DFT results

Within N12, the (10-10) facet of MgAgCl3 (magnesium silver chloride) [P-31m] (22.7 Å thick) is found to have an ionization potential of 7.2 eV.
A (110) surface slab of CdSiSb2 (≈9-Å-thick layer with the outermost Sb substituted by P, indices in the ordered crystal's lattice basis) was studied in DFT (PBEsol), where its ionization potential equals 5.0 eV.
The (1 0 0) facet of Hg2Zn3Te5 (mercury zinc telluride) [I-4m2] (8.8 Å thick) was studied in r2SCAN meta-GGA, where its ionization potential equals 5.1 eV.
Within DFT (PBEsol), the CuGe2As3 (1 0 0) surface [Imm2] (4.0 Å thick) is found to have an ionization potential of 4.7 eV.